Benchmark for BaI2 (P-62m)

Lattice constant c
- experiment: 5.173 Å (anti-Fe2P type, powder, high-pressure form)
- calculated, r²SCAN: 5.22 Å
- calculated, r2SCAN+D3(BJ): 5.162 Å
- calculated, PBE: 5.253 Å
- calculated, PBE+D3(BJ): 5.117 Å
- calculated, PBEsol: 5.087 Å

Lattice constant a
- experiment: 9.147 Å (anti-Fe2P type, powder, high-pressure form)
- calculated, PBE: 9.229 Å
- calculated, PBE+D3(BJ): 9.101 Å
- calculated, PBEsol: 9.036 Å
- calculated, r²SCAN: 9.223 Å
- calculated, r2SCAN+D3(BJ): 9.167 Å